PBEsol gives Hf2FeKO6 [Amm2, No. 38] (remark: not the ground state) a ΔE_f of -2.54 eV atom⁻¹.